Computed values

Within r2SCAN, an H atom (neighbours Ga at 1.60 Å (which has 3 O); nearest O at 2.73 and 2.73 Å) at an O vacancy holding one H (charge 0; as H on metal; the missing O was bonded to 3 Ga; nearest metals Ga at 1.7 Å, Ga at 1.9 Å, Ga at 2.3 Å, Zn at 3.4 Å and Zn at 3.7 Å) in amorphous gallium zinc oxide with an atomic Ga:Zn ratio of 1:2 (remark: not checked against measurements; a learned potential made the glass; it may ionize in a larger cell; this form is never the stable one in HSE06) is found to have an isotropic ¹H hyperfine coupling of 94 MHz, a principal ¹H hyperfine value (smallest in size) of 89.0 MHz, a principal ¹H hyperfine value (middle in size) of 90.0 MHz and a principal ¹H hyperfine value (largest in size) of 104 MHz.
An H atom (neighbours Ga at 1.56 Å (which has 3 O); nearest O at 2.51 and 2.71 Å) at an O vacancy holding one H (charge 0; as H on metal; the missing O was bonded to 3 Ga; nearest metals Ga at 1.7 Å, Ga at 2.5 Å, Ga at 2.7 Å, Ga at 3.2 Å and Ga at 3.7 Å) in Ga2O3 in the amorphous phase was studied in r2SCAN (remark: not checked against measurements; a learned potential made the glass; this form is never the stable one in HSE06), where its isotropic ¹H hyperfine coupling equals 20.2 MHz, its principal ¹H hyperfine value (smallest in size) equals 17.7 MHz, its principal ¹H hyperfine value (middle in size) equals 18.2 MHz and its principal ¹H hyperfine value (largest in size) equals 24.8 MHz.
An H atom (neighbours In at 1.98 Å (which has 5 O), In at 2.00 Å (3 O); nearest O at 2.58 and 2.60 Å) at an O vacancy holding one H (charge 0; as H on metal; the missing O was bonded to 4 In; nearest metals In at 1.9 Å, In at 2.0 Å, In at 2.5 Å, In at 2.9 Å and In at 4.1 Å) in amorphous In-Ga-Zn oxide (In:Ga:Zn = 10:1:1) was studied in LAK on r²SCAN geometries (remark: not checked against measurements; a learned potential made the glass; it may ionize in a larger cell; this form is never the stable one in HSE06), where its isotropic ¹H hyperfine coupling equals 277 MHz, its principal ¹H hyperfine value (smallest in size) equals 272 MHz, its principal ¹H hyperfine value (middle in size) equals 273 MHz and its principal ¹H hyperfine value (largest in size) equals 288 MHz.
An H that isn't a hydroxyl's at an O vacancy holding one H (charge 0; with one electron trapped on metals) in non-crystalline InGaZnO4 formed by cooling at 270 kelvin per picosecond was studied in HSE06 on r²SCAN geometries (remark: not checked against measurements; a learned potential made the glass; such forms are almost never the stable ones; some sites may ionize in a larger cell; some sites aren't minima in HSE06; some sites have a separate and much higher structure than the next lower charge's), where its isotropic ¹H hyperfine coupling (mean over the 4 sites where it's bonded to 2 Zn) equals 34 MHz.
An H atom (neighbours Ga at 1.63 Å (which has 4 O), Ga at 2.00 Å (5 O); nearest O at 2.41 and 2.53 Å) at an O vacancy with one H 4.0 Å away (charge 0; as H on metal; the missing O was bonded to 2 In and 2 Ga; the metals nearest to the vacant site are In at 1.7 Å, Zn at 1.8 Å, Ga at 2.2 Å, Ga at 3.2 Å and Ga at 3.6 Å) in a-InGaZnO (In:Ga:Zn = 2:3:1) was studied in r2SCAN (remark: not checked against measurements; a learned potential made the glass; it may ionize in a larger cell; this form is never the stable one in HSE06), where its isotropic ¹H hyperfine coupling equals 31.4 MHz, its principal ¹H hyperfine value (smallest in size) equals 30.4 MHz, its principal ¹H hyperfine value (middle in size) equals 30.8 MHz and its principal ¹H hyperfine value (largest in size) equals 33.1 MHz.
Within LAK on r²SCAN geometries, an H atom (neighbours Ga at 1.69 Å (which has 3 O), Ga at 1.73 Å (3 O); nearest O at 2.63 and 2.64 Å) at an O vacancy holding one H (charge 0; as H on metal; the missing O was bonded to 1 In and 2 Ga; nearest metals Ga at 1.8 Å, Ga at 2.0 Å, In at 2.4 Å, Zn at 3.3 Å and In at 3.6 Å) in a-InGaZnO (In:Ga:Zn = 1:3:2) (remark: not checked against measurements; a learned potential made the glass; this form is never the stable one in HSE06) is found to have an isotropic ¹H hyperfine coupling of 19.2 MHz, a principal ¹H hyperfine value (smallest in size) of 15.4 MHz, a principal ¹H hyperfine value (middle in size) of 16.3 MHz and a principal ¹H hyperfine value (largest in size) of 25.9 MHz.
An H atom (neighbours Ga at 1.52 Å (which has 3 O); nearest O at 2.62 and 2.70 Å) at an O vacancy holding one H (charge 0; as H on metal; the missing O was bonded to 3 Ga; nearest metals Ga at 1.5 Å, Ga at 2.9 Å, Ga at 3.1 Å, Ga at 3.2 Å and Ga at 3.3 Å) in amorphous gallium zinc oxide with an atomic Ga:Zn ratio of 5:1 was studied in r2SCAN (remark: not checked against measurements; a learned potential made the glass; this form is never the stable one in HSE06), where its isotropic ¹H hyperfine coupling equals 1.6 MHz, its principal ¹H hyperfine value (smallest in size) equals 0.4 MHz, its principal ¹H hyperfine value (middle in size) equals 1.1 MHz and its principal ¹H hyperfine value (largest in size) equals 3.3 MHz.
Within HSE06 on r²SCAN geometries, an H atom (neighbours Ga at 1.69 Å (which has 4 O), In at 1.91 Å (3 O); nearest O at 2.60 and 2.64 Å) at an O vacancy holding one H (charge 0; as H on metal; the missing O was bonded to 2 In and 1 Zn; nearest metals Zn at 1.9 Å, In at 1.9 Å, In at 2.9 Å, In at 2.9 Å and Ga at 3.2 Å) in a-InGaZnO (In:Ga:Zn = 4:2:3) (remark: not checked against measurements; a learned potential made the glass; this form is never the stable one in HSE06) is found to have an isotropic ¹H hyperfine coupling of 142 MHz, a principal ¹H hyperfine value (smallest in size) of 136 MHz, a principal ¹H hyperfine value (middle in size) of 138 MHz and a principal ¹H hyperfine value (largest in size) of 152 MHz.